Calculated properties

We ran r²SCAN on interstitial B in Al [#225] (supercell with 108 lattice sites) (remark: not checked against measurements) and found that its site preference energy (by which it's more stable than B off-centre on a vacant Al site, with any replaced atom going to the bulk) is 0.66 eV.